Relaxed structures from a DFT study of interstitial Ag at the perfect screw dislocation in ZnS (F-43m)

They can include metastable forms and reference structures, such as a clean host or a free molecule. Learned potentials proposed many of the starting structures, and made any amorphous part.

The defect in the dipole's cell (AgS288Zn288, charge +1), relaxed in r2SCAN:
577
Lattice="20.1315 -18.6379 1.9058 19.5898 18.6379 -1.9058 0 0 15.2456" pbc="T T T"
Zn 13.947 9.646 -0.695
Zn 27.162 9.775 -0.733
S 13.955 11.975 -0.678
Zn 24.94 6.664 -0.594
S 24.965 8.987 -0.585
S 22.758 5.852 -0.496
Zn 18.352 6.57 -0.508
S 18.36 8.902 -0.538
Zn 20.552 9.702 -0.506
Zn 16.148 12.758 -0.474
Zn 22.727 3.526 -0.359
S 20.552 12.032 -0.414
Zn 22.744 12.835 -0.443
S 16.132 15.085 -0.273
S 22.708 15.163 -0.233
Zn 18.314 15.893 -0.191
S 1.914 -0.387 0.115
S 35.015 -0.46 0.217
Zn 37.207 0.347 0.174
Zn 4.088 0.43 0.187
Zn 25.12 -2.692 0.329
Zn 11.921 -2.741 0.4
S 8.479 -0.348 0.396
S 4.045 2.752 0.426
S 29.652 -3.442 0.582
Zn 6.232 3.54 0.612
Zn 32.737 3.456 0.598
S 6.226 5.867 0.668
Zn 29.646 -5.79 0.795
Zn 30.453 0.378 0.819
S 32.706 5.783 0.766
S 30.509 2.695 0.852
Zn 8.434 6.609 0.895
Zn 10.63 9.705 0.958
Zn 9.793 -5.755 1.12
S 10.656 2.681 1.072
S 12.847 5.783 1.133
Zn 28.256 6.662 1.065
S 28.277 8.979 1.139
Zn 10.641 0.354 1.162
S 15.054 8.879 1.227
S 7.585 -6.537 1.304
Zn 12.862 3.445 1.283
S 26.063 5.886 1.291
Zn 15.05 6.547 1.291
Zn 23.852 9.748 1.339
S 9.808 -3.427 1.355
Zn 31.806 -2.76 1.413
Zn 26.024 3.568 1.411
S 19.461 5.813 1.411
Zn 21.648 6.618 1.412
S 21.661 8.947 1.399
Zn 17.249 9.666 1.362
S 17.25 11.997 1.434
S 23.857 12.077 1.447
S 17.271 2.678 1.475
S 23.858 2.75 1.54
Zn 19.455 3.483 1.543
Zn 19.441 12.797 1.502
Zn 5.302 -2.661 1.615
S 15.122 -0.46 1.588
S 28.328 -0.333 1.648
Zn 17.303 0.35 1.694
S 19.411 15.125 1.703
Zn 21.595 15.936 1.699
S 21.714 -0.39 1.809
Zn 23.88 0.426 1.82
S 38.367 -0.424 2.024
Zn 0.821 0.396 2.037
S 19.649 -3.516 2.083
Zn 15.251 -2.764 2.086
Zn 21.83 -2.712 2.12
S 5.186 -0.355 2.078
Zn 33.899 0.31 2.167
S 17.569 -15.963 2.324
Zn 19.765 -15.157 2.292
S 17.507 -6.641 2.35
Zn 19.697 -5.842 2.3
S 13.08 -3.559 2.312
S 26.278 -3.452 2.27
Zn 7.353 0.453 2.305
S 19.744 -12.827 2.413
Zn 21.941 -12.028 2.434
S 21.935 -9.697 2.426
Zn 17.52 -8.969 2.441
S 24.123 -6.572 2.377
Zn 28.452 -2.642 2.354
S 31.732 -0.55 2.407
S 33.851 2.645 2.449
Zn 15.331 -12.083 2.513
Zn 24.133 -8.906 2.501
Zn 13.103 -5.871 2.549
Zn 26.323 -5.795 2.495
S 7.342 2.77 2.53
S 15.32 -9.757 2.567
S 28.558 -9.692 2.695
S 30.764 -6.594 2.739
Zn 31.605 6.589 2.707
Zn 29.37 3.515 2.807
S 9.54 5.816 2.831
Zn 10.899 -8.909 2.857
Zn 9.543 3.481 2.933
S 29.392 5.836 2.906
S 11.735 8.913 2.896
S 10.899 -6.581 2.979
Zn 11.744 6.576 3.013
Zn 32.981 -5.915 3.124
Zn 13.948 9.639 3.121
Zn 27.17 9.76 3.077
S 13.954 11.967 3.144
Zn 6.466 -5.773 3.243
S 11.806 -0.521 3.22
S 13.961 2.652 3.223
S 16.155 5.78 3.218
Zn 24.953 6.653 3.214
S 24.969 8.979 3.227
S 32.999 -3.596 3.284
S 27.189 2.775 3.268
S 22.765 5.852 3.315
Zn 18.346 6.577 3.305
S 18.355 8.908 3.275
Zn 20.546 9.708 3.308
Zn 16.144 12.755 3.344
Zn 8.595 -2.615 3.413
Zn 13.978 0.311 3.441
Zn 16.154 3.446 3.354
Zn 22.76 3.525 3.442
S 20.546 12.038 3.402
Zn 22.738 12.84 3.372
S 6.424 -3.44 3.479
S 20.579 2.717 3.459
Zn 35.173 -2.791 3.555
S 18.434 -0.419 3.63
Zn 27.216 0.457 3.584
S 16.128 15.083 3.553
S 22.702 15.167 3.584
Zn 18.309 15.897 3.628
S 25.049 -0.357 3.713
Zn 20.613 0.39 3.692
S 1.914 -0.382 3.929
S 16.364 -3.545 4.01
S 22.967 -3.475 4.049
Zn 18.542 -2.737 3.967
S 35.134 -0.47 3.954
Zn 4.089 0.433 4
Zn 37.3 0.363 3.954
Zn 25.153 -2.675 4.137
S 20.889 -15.918 4.177
Zn 23.076 -15.113 4.24
S 20.815 -6.602 4.216
Zn 11.92 -2.742 4.211
S 8.476 -0.347 4.21
S 4.045 2.755 4.238
Zn 16.464 -15.19 4.251
S 23.055 -12.785 4.341
Zn 18.638 -12.061 4.326
S 18.63 -9.731 4.343
Zn 20.827 -8.933 4.324
Zn 16.403 -5.867 4.252
Zn 23.007 -5.806 4.262
S 16.437 -12.86 4.399
S 25.248 -9.666 4.422
S 14.213 -6.653 4.442
S 27.447 -6.56 4.429
S 29.676 -3.442 4.375
Zn 30.516 0.37 4.408
Zn 32.756 3.447 4.39
Zn 6.232 3.542 4.424
Zn 25.252 -11.999 4.465
Zn 14.217 -8.976 4.487
S 6.227 5.869 4.479
Zn 27.453 -8.901 4.573
Zn 29.65 -5.786 4.599
S 30.54 2.682 4.598
S 32.717 5.779 4.575
S 12.006 -9.721 4.727
Zn 8.434 6.611 4.707
Zn 10.627 9.711 4.772
Zn 9.791 -5.758 4.932
S 10.654 2.681 4.885
S 12.846 5.783 4.948
Zn 28.281 6.624 4.852
S 28.284 8.953 4.946
Zn 10.638 0.354 4.974
S 15.051 8.881 5.048
S 7.587 -6.547 5.115
Zn 12.86 3.446 5.096
S 26.079 5.868 5.096
Zn 15.048 6.55 5.107
Zn 23.853 9.747 5.144
S 9.806 -3.429 5.166
Zn 31.855 -2.875 5.178
Zn 26.076 3.541 5.193
S 19.46 5.815 5.218
Zn 21.648 6.618 5.215
S 21.66 8.947 5.208
Zn 17.246 9.668 5.178
S 17.272 2.681 5.281
S 23.893 2.747 5.341
Zn 19.456 3.485 5.341
S 17.244 11.999 5.255
S 23.857 12.075 5.256
Zn 19.434 12.8 5.319
Zn 5.297 -2.658 5.431
S 15.122 -0.459 5.396
S 28.431 -0.318 5.464
Zn 17.302 0.352 5.497
S 19.399 15.128 5.526
Zn 21.584 15.937 5.517
S 21.757 -0.381 5.609
Zn 23.942 0.421 5.605
S 19.664 -3.508 5.892
Zn 15.25 -2.763 5.895
Zn 21.847 -2.703 5.927
S 31.959 -0.58 5.874
S 5.18 -0.354 5.895
S 38.37 -0.418 5.85
Zn 34.109 0.335 5.881
Zn 0.825 0.398 5.858
S 17.609 -15.952 6.116
Zn 19.796 -15.142 6.095
Zn 19.704 -5.835 6.109
S 13.08 -3.559 6.123
S 26.305 -3.438 6.076
Zn 7.348 0.454 6.119
S 19.757 -12.815 6.221
Zn 21.952 -12.018 6.244
S 21.943 -9.687 6.236
S 17.514 -6.635 6.16
S 24.132 -6.562 6.187
Zn 28.488 -2.624 6.154
S 33.933 2.654 6.219
Zn 15.335 -12.08 6.322
Zn 17.525 -8.963 6.251
Zn 24.14 -8.897 6.312
Zn 26.332 -5.78 6.304
S 7.34 2.77 6.343
S 15.325 -9.753 6.377
Zn 13.102 -5.872 6.359
S 28.557 -9.69 6.506
Zn 31.61 6.584 6.506
S 30.755 -6.587 6.554
Zn 29.402 3.474 6.556
S 9.539 5.818 6.643
Zn 10.899 -8.914 6.665
Zn 9.541 3.483 6.746
S 29.405 5.805 6.715
S 11.733 8.918 6.709
S 10.899 -6.585 6.79
Zn 11.742 6.581 6.826
Zn 32.975 -5.926 6.948
Zn 13.943 9.648 6.941
Zn 27.173 9.754 6.872
S 11.806 -0.522 7.031
S 13.963 2.651 7.034
S 16.156 5.778 7.03
Zn 24.951 6.649 6.999
S 24.971 8.975 7.03
S 13.942 11.977 6.975
Zn 6.467 -5.776 7.05
S 32.982 -3.607 7.11
S 27.222 2.768 7.089
S 22.764 5.849 7.116
Zn 18.348 6.574 7.116
S 18.356 8.906 7.087
Zn 20.548 9.705 7.118
Zn 8.594 -2.616 7.223
Zn 16.156 3.445 7.163
Zn 22.753 3.52 7.221
S 20.548 12.035 7.211
Zn 16.134 12.763 7.162
Zn 22.739 12.837 7.181
S 6.424 -3.443 7.289
Zn 13.978 0.31 7.252
S 20.573 2.715 7.256
Zn 35.152 -2.781 7.374
S 18.431 -0.421 7.429
Zn 27.287 0.453 7.403
S 16.099 15.092 7.381
S 22.703 15.164 7.394
Zn 18.285 15.897 7.45
S 25.086 -0.351 7.517
Zn 20.609 0.387 7.473
S 16.364 -3.545 7.818
Zn 18.542 -2.739 7.772
S 35.115 -0.461 7.797
S 1.902 -0.382 7.755
Zn 4.079 0.432 7.819
Zn 31.3 0.422 7.771
Zn 37.285 0.36 7.784
S 22.978 -3.47 7.858
Zn 25.167 -2.67 7.942
S 20.889 -15.915 7.994
Zn 16.527 -15.169 8.045
S 20.82 -6.597 8.027
Zn 11.919 -2.743 8.021
S 8.475 -0.348 8.022
Zn 23.076 -15.111 8.054
Zn 18.654 -12.049 8.135
Zn 20.834 -8.927 8.135
Zn 16.403 -5.867 8.06
Zn 23.013 -5.802 8.072
S 4.042 2.754 8.053
S 16.456 -12.845 8.206
S 23.057 -12.783 8.153
S 18.637 -9.722 8.154
S 25.249 -9.665 8.233
S 27.443 -6.557 8.242
S 29.644 -3.414 8.199
S 30.706 2.582 8.222
Zn 6.23 3.542 8.237
Zn 32.852 3.469 8.161
Zn 25.254 -11.997 8.276
Zn 14.217 -8.977 8.295
S 14.212 -6.654 8.252
S 6.227 5.869 8.291
Zn 27.453 -8.897 8.384
Zn 29.638 -5.758 8.408
S 32.733 5.787 8.378
S 12.007 -9.725 8.536
Zn 8.434 6.614 8.519
Zn 28.255 6.626 8.614
Zn 10.625 9.723 8.582
Zn 9.792 -5.761 8.74
S 10.655 2.681 8.696
S 28.281 8.952 8.749
Zn 10.638 0.354 8.785
S 12.847 5.783 8.758
S 7.588 -6.554 8.921
Zn 12.861 3.446 8.907
Zn 26.024 3.557 8.947
S 26.064 5.873 8.898
Zn 15.049 6.548 8.919
S 15.053 8.88 8.859
Zn 23.855 9.742 8.949
S 9.806 -3.432 8.976
Zn 31.829 -2.815 8.975
S 19.463 5.809 9.027
Zn 21.651 6.611 9.022
S 21.664 8.941 9.016
Zn 17.248 9.667 8.989
S 17.274 2.677 9.09
S 23.859 2.74 9.133
Zn 19.459 3.479 9.147
S 17.247 11.998 9.062
S 23.86 12.071 9.063
Zn 19.437 12.796 9.128
Zn 5.297 -2.659 9.24
S 15.123 -0.461 9.205
Zn 17.305 0.347 9.303
S 19.401 15.123 9.331
Zn 21.585 15.934 9.325
S 21.718 -0.392 9.401
S 28.254 -0.327 9.426
Zn 23.892 0.411 9.362
S 19.653 -3.515 9.7
Zn 15.25 -2.765 9.704
Zn 21.835 -2.714 9.729
S 31.876 -0.593 9.697
S 5.18 -0.355 9.707
S 38.333 -0.42 9.692
Zn 0.795 0.391 9.683
Zn 34.005 0.289 9.752
S 17.597 -15.951 9.946
Zn 19.788 -15.146 9.916
Zn 19.7 -5.84 9.919
S 13.079 -3.561 9.933
S 26.282 -3.453 9.898
Zn 7.348 0.453 9.93
S 19.755 -12.819 10.035
S 21.94 -9.693 10.049
S 17.51 -6.636 9.971
S 24.124 -6.572 10
Zn 28.463 -2.614 10.001
Zn 15.351 -12.071 10.129
Zn 21.951 -12.023 10.057
Zn 17.527 -8.962 10.062
Zn 24.137 -8.905 10.123
Zn 26.322 -5.79 10.118
S 33.871 2.638 10.068
S 15.327 -9.747 10.188
Zn 13.101 -5.873 10.168
S 7.339 2.77 10.154
S 28.556 -9.687 10.317
Ag 30.076 1.205 10.303
Zn 31.64 6.584 10.312
S 30.747 -6.573 10.363
Zn 10.898 -8.917 10.469
S 9.54 5.818 10.453
S 29.373 5.904 10.542
S 11.734 8.919 10.515
S 10.897 -6.588 10.6
Zn 9.541 3.482 10.557
Zn 11.743 6.581 10.635
Zn 13.943 9.653 10.747
Zn 27.167 9.759 10.676
Zn 32.956 -5.881 10.771
S 11.809 -0.522 10.842
S 13.965 2.65 10.844
S 16.159 5.774 10.839
Zn 24.945 6.65 10.818
S 24.969 8.975 10.841
S 13.945 11.983 10.774
Zn 6.468 -5.777 10.855
S 27.002 2.76 10.942
Zn 29.04 3.715 10.859
S 22.763 5.844 10.928
Zn 18.352 6.569 10.925
S 18.361 8.901 10.895
Zn 20.552 9.701 10.927
S 32.926 -3.56 10.957
Zn 8.597 -2.617 11.032
Zn 16.16 3.441 10.974
Zn 22.745 3.515 11.033
S 20.553 12.031 11.019
Zn 16.139 12.762 10.969
Zn 22.744 12.834 10.989
S 6.427 -3.445 11.096
Zn 13.982 0.309 11.062
S 20.567 2.708 11.068
Zn 35.106 -2.782 11.205
S 18.425 -0.426 11.241
Zn 27.01 0.402 11.2
S 16.107 15.089 11.181
S 22.709 15.161 11.199
S 24.886 -0.395 11.347
Zn 20.603 0.38 11.285
Zn 18.291 15.892 11.254
S 16.359 -3.549 11.63
Zn 18.537 -2.744 11.583
S 1.9 -0.386 11.565
Zn 37.207 0.345 11.624
Zn 4.077 0.429 11.628
S 22.935 -3.498 11.672
Zn 25.118 -2.709 11.748
S 35.013 -0.463 11.68
S 20.879 -15.921 11.813
S 20.803 -6.613 11.839
Zn 11.921 -2.743 11.832
S 8.479 -0.349 11.83
Zn 16.485 -15.187 11.875
Zn 23.068 -15.117 11.868
Zn 18.644 -12.063 11.948
Zn 20.824 -8.942 11.947
Zn 16.4 -5.87 11.872
Zn 22.994 -5.826 11.884
S 4.039 2.751 11.865
S 16.442 -12.858 12.021
S 23.053 -12.788 11.966
S 18.627 -9.735 11.966
S 25.247 -9.669 12.046
S 29.628 -3.407 12.03
Zn 6.228 3.54 12.048
Zn 32.819 3.467 12.003
Zn 25.25 -12.001 12.089
Zn 14.215 -8.977 12.106
S 14.208 -6.655 12.064
S 27.442 -6.558 12.056
S 6.225 5.867 12.103
Zn 27.452 -8.899 12.197
Zn 29.64 -5.763 12.226
S 32.709 5.781 12.198
S 12.002 -9.728 12.346
Zn 8.433 6.611 12.33
S 30.499 2.781 12.368
Zn 10.628 9.716 12.391
S 10.657 2.681 12.506
Zn 28.235 6.692 12.501
Zn 9.792 -5.759 12.551
Zn 10.641 0.354 12.596
S 12.848 5.782 12.567
S 28.272 8.997 12.573
S 7.587 -6.55 12.73
Zn 12.864 3.445 12.717
S 26.051 5.891 12.727
Zn 15.051 6.546 12.726
S 15.056 8.878 12.662
S 9.807 -3.431 12.787
S 19.464 5.807 12.841
Zn 21.651 6.61 12.837
S 21.665 8.94 12.828
Zn 17.251 9.663 12.796
Zn 23.855 9.744 12.763
Zn 31.765 -2.75 12.851
Zn 30.099 0.581 12.877
S 17.275 2.675 12.903
Zn 25.943 3.579 12.87
S 17.254 11.993 12.867
S 23.86 12.072 12.876
Zn 19.444 12.793 12.934
Zn 5.302 -2.661 13.047
S 15.124 -0.462 13.018
S 23.805 2.74 12.979
Zn 19.461 3.476 12.964
Zn 17.306 0.346 13.119
S 19.414 15.12 13.132
Zn 21.596 15.932 13.131
S 21.678 -0.402 13.236
S 28.098 -0.381 13.178
Zn 23.836 0.416 13.241
S 19.639 -3.524 13.515
Zn 15.251 -2.765 13.518
Zn 21.819 -2.722 13.549
S 5.186 -0.357 13.512
S 38.327 -0.426 13.494
Zn 0.79 0.388 13.487
Zn 33.862 0.321 13.616
Zn 19.767 -15.158 13.729
Zn 19.692 -5.849 13.733
S 13.079 -3.559 13.746
S 26.245 -3.471 13.712
Zn 7.353 0.453 13.738
S 17.571 -15.963 13.765
S 19.744 -12.829 13.848
S 17.502 -6.645 13.783
S 24.112 -6.583 13.813
Zn 28.427 -2.696 13.841
Zn 15.34 -12.08 13.943
Zn 21.941 -12.032 13.869
S 21.932 -9.702 13.861
Zn 17.519 -8.971 13.874
Zn 24.13 -8.915 13.936
Zn 26.31 -5.81 13.933
S 31.687 -0.539 13.915
S 33.833 2.651 13.897
S 15.317 -9.757 14
Zn 13.103 -5.87 13.982
S 7.342 2.769 13.964
S 28.557 -9.689 14.129
Zn 31.609 6.593 14.143
S 30.755 -6.581 14.171
Zn 10.902 -8.908 14.286
S 9.54 5.817 14.264
S 11.736 8.915 14.325
S 10.898 -6.581 14.412
Zn 9.543 3.481 14.367
Zn 29.264 3.592 14.403
S 29.373 5.881 14.356
Zn 11.744 6.578 14.445
Zn 32.964 -5.877 14.567
Zn 6.469 -5.776 14.668
S 11.81 -0.521 14.654
S 13.966 2.65 14.656
S 27.118 2.783 14.725
S 16.159 5.775 14.65
S 32.946 -3.551 14.751
Zn 8.597 -2.616 14.844
Zn 16.16 3.441 14.787
S 6.427 -3.443 14.908
Zn 13.983 0.31 14.875
S 20.557 2.71 14.896
Zn 35.13 -2.774 15.003
S 18.418 -0.427 15.064
Zn 20.592 0.383 15.125
Zn 27.066 0.468 15.084
S 24.94 -0.374 15.167
S 16.357 -3.55 15.444
Zn 18.535 -2.744 15.401
S 22.939 -3.49 15.486
S 20.874 -15.924 15.621
Zn 16.46 -15.194 15.69
Zn 23.063 -15.12 15.679
S 20.803 -6.612 15.652
Zn 16.4 -5.871 15.686
Zn 22.995 -5.82 15.697
S 16.431 -12.864 15.833
S 23.05 -12.791 15.778
Zn 18.634 -12.067 15.76
S 18.624 -9.738 15.778
Zn 20.821 -8.942 15.759
Zn 25.247 -12.005 15.901
S 25.245 -9.673 15.858
Zn 14.216 -8.977 15.922
S 14.209 -6.655 15.877
S 27.442 -6.566 15.867
Zn 27.45 -8.906 16.009
S 12.003 -9.72 16.16
